In in the Σ5 (001) twist grain boundary of FCC Rh, substitutional at the most compressed Rh site, one solute per 0.72 nm² by DFT-r2SCAN (remark: this method missed its lab check) -> solute segregation energy, referenced to a substitutional site in bulk Rh (negative values favour segregation) 0.12 eV